First-principles data

DFT-r2SCAN predicts that a two-dimensional structure of In₂SeTe (uniaxially strained in-plane by -1%, normal to a shortest lattice vector) has a theoretical smallest direct gap of 1.540 eV.